Task: estimate the PBE+D3(BJ) result for alpha-AuSe (initial space group C2/m, form 2).
Answer: minimum distance from Au to any other atom 2.454 angstrom